{"compound": "TiNbSbO6", "space_group": "P-1", "method": "an independent-particle absorption spectrum (r2SCAN, shifted to HSE06's gap)", "birefringence at 589 nm": 0.125, "refractive index at 589 nm": 2.45, "calculated height of the onset of absorption above the band gap [eV]": 0.03}
{"compound": "Pt2ZnGa", "space_group": "P4/mmm", "method": "linear response in r2SCAN", "electron-phonon coupling λ": 0.48}